Calculated properties

## B2 RuV, vanadium-site Ge, doped with 25% germanium
optB88-vdW results
remark: doubtful: the cells may be in different spin or electronic states, so their differences needn't come from the stated change
density of states within about 0.4 eV of the Fermi level: 1.201 states/eV per atom

## orthorhombic IrSnY (Pnma), Ir-site Pt, 1 of 8 replaced
DFT (r2SCAN) results
density of states within about 0.4 eV of the Fermi level: 0.533 states/eV per atom